crystal	method	remark	200 °C forward rate constant, log10(k/s⁻¹)	300 °C forward rate constant, log10(k/s⁻¹)	400 °C forward rate constant, log10(k/s⁻¹)	log10 of the reverse rate coefficient in s⁻¹ per surface site at 300 °C, for unit coverages of the reacting species
dissociation of adsorbed PFO into adsorbed PO and F on Ir(111)	harmonic transition-state theory on rev-vdW-DF2	this method missed its lab check on barriers	3.1	4.9	6.2	9.4